Task: estimate the DFT-LDA result for VPtTe4 [P2/m].
Answer: net magnetization 0.26 μB per atom

Q: What does revTPSS give for Bh-ordered CoPt?
A: The net magnetization is 1.12 μB per atom.
Measurements on CoPt (tetragonal, P4/mmm) find a saturation moment per atom of 1.18 μB.